Simulation summary

Formula, Space group, Theory, Formation energy from the elements [eV/atom]
BiPbSbB₂O₇, R3, HSE06 hybrid DFT, -1.73